Simulation summary

- triclinic AuRu(PO₄)₂ [P-1]: r2SCAN meta-GGA VB1–VB2 splitting in the spin channel of the VBM 0.12 eV
- orthorhombic Cr₂PaIO₈ [Cmmm]: r2SCAN meta-GGA VB1–VB2 splitting in the spin channel of the VBM 0.38 eV
- trigonal ZnMoF₆ [P-31c]: r2SCAN+U VB1–VB2 splitting in the spin channel of the VBM 0.00 eV
- monoclinic HgCr(SeO₄)₂ [C2/m]: r2SCAN meta-GGA VB1–VB2 splitting in the spin channel of the VBM 0.95 eV
- Na3CuF7 [Cm]: r2SCAN meta-GGA VB1–VB2 splitting in the spin channel of the VBM 0.00 eV
- rhombohedral Ra₃Fe₂O₈ [R-3m]: r2SCAN+U VB1–VB2 splitting in the spin channel of the VBM 1.10 eV
- Sr3Ta2VO9 [P-3m1]: r2SCAN+U VB1–VB2 splitting in the spin channel of the VBM 0.10 eV
- tetragonal CuPtTaO₆ [P4₂nm]: r2SCAN meta-GGA VB1–VB2 splitting in the spin channel of the VBM 0.00 eV
- orthorhombic ZnCoPu₂O₈ [Cmmm]: r2SCAN+U VB1–VB2 splitting in the spin channel of the VBM 0.13 eV
- orthorhombic LiGd₄AuO₈ [Cmmm]: r2SCAN meta-GGA VB1–VB2 splitting in the spin channel of the VBM 0.12 eV
- monoclinic Ag(VO)₂(PO₄)₂ [P2₁/c]: r2SCAN+U VB1–VB2 splitting in the spin channel of the VBM 0.00 eV
- RbPdRu2O8 [C2/m]: r2SCAN meta-GGA VB1–VB2 splitting in the spin channel of the VBM 0.12 eV
- orthorhombic MnUSe₃ [Cmcm]: r2SCAN meta-GGA VB1–VB2 splitting in the spin channel of the VBM 0.01 eV
- CdCo4O8 [C2/m]: r2SCAN+U VB1–VB2 splitting in the spin channel of the VBM 0.13 eV
- trigonal CoSbAsO₆ [P-31c]: r2SCAN+U VB1–VB2 splitting in the spin channel of the VBM 0.00 eV
- tetragonal Sr₂Fe₂OSe₂F₂ [I4/mmm]: r2SCAN meta-GGA VB1–VB2 splitting in the spin channel of the VBM 0.19 eV
- trigonal Rb₃Cd₂MnF₉ [P-3m1]: r2SCAN+U VB1–VB2 splitting in the spin channel of the VBM 0.09 eV
- rhombohedral Y₂NiTiO₆ [R3]: r2SCAN+U VB1–VB2 splitting in the spin channel of the VBM 0.03 eV
- orthorhombic Sr₂MnAs₂ [Cmc2₁]: r2SCAN+rVV10 VB1–VB2 splitting in the spin channel of the VBM 0.01 eV
- Ba4IrO6 [R-3c]: r2SCAN meta-GGA VB1–VB2 splitting in the spin channel of the VBM 0.00 eV
- orthorhombic CaMg₁₄CoO₁₆ [Pmmm]: r2SCAN+U VB1–VB2 splitting in the spin channel of the VBM 0.05 eV
- Li3YU2Te6 [C2/m]: r2SCAN+rVV10 VB1–VB2 splitting in the spin channel of the VBM 0.00 eV
- monoclinic Rb₃NaV₂Cl₉ [C2/m]: r2SCAN+U+rVV10 VB1–VB2 splitting in the spin channel of the VBM 0.41 eV
- SrCoHf2N4 [Cmcm]: r2SCAN meta-GGA VB1–VB2 splitting in the spin channel of the VBM 0.00 eV